Simulation summary

Compound & Case & Theory & Remark & Calculated mean energy of the majority-spin Si p level in the gap (above the valence band edge) [eV] & Calculated bottom of the majority-spin Si p level in the gap (above the valence band edge) [eV] & Calculated top of the majority-spin Si p level in the gap (above the valence band edge) [eV] & Filling of the majority-spin Si p level in the gap [%] & Share on Si of the majority-spin Si p level in the gap [%] \\
\hline
cubic BN (F-43m) doped with Si on 3.12% of the N sites (2.7×10²¹ cm⁻³) & periodic doping, neutral charge state, lattice vectors held at pristine r2SCAN values, 3m symmetry at the dopant, SOC off & TASK on r2SCAN geometries & not checked against measurements; another form is close in energy, and other methods may prefer it & 1.81 & 1.31 & 2.12 & 100 & 26 \\